DFT results

At the r²SCAN level, an O atom (bonded to 1 In, 1 Ga and 1 Zn; 2.71 Å from the defect) at an O vacancy holding two H (charge 0; as two H on metals; the missing O was bonded to 3 Zn; nearest metals Zn at 1.6 Å, Zn at 2.1 Å, Zn at 2.3 Å, Zn at 3.1 Å and In at 3.7 Å) in amorphous InGaZnO₄ quenched at 270 K/ps (remark: such values missed their lab check; a learned potential made the glass) shows a ¹⁷O C_Q of 3.62 MHz and an EFG asymmetry parameter η of 0.23.